Simulation summary

When gaseous NtBu (name: tert-butylnitrene) is calculated with binary-encounter-Bethe (BEB) theory on Hartree-Fock orbitals with an ωB97M-V threshold (remark: not checked against measurements), the position of the maximum in the electron ionisation cross-section is 78 eV.
When gaseous AcOH (name: acetic acid) is calculated with binary-encounter-Bethe (BEB) theory on Hartree-Fock orbitals with an ωB97M-V threshold (remark: not checked against measurements), the position of the maximum in the electron ionisation cross-section is 92 eV.